Compound, Symmetry, Case, Theory, Self-trapping energy [eV], Level energy relative to the VBM (E − E_VBM) [eV], Structural distortion energy ΔE_dist [eV], Hopping barrier [eV]
BaBiBS4, C2/m, self-trapped hole, r²SCAN, 0.67, 1.49, 0.82, 0.23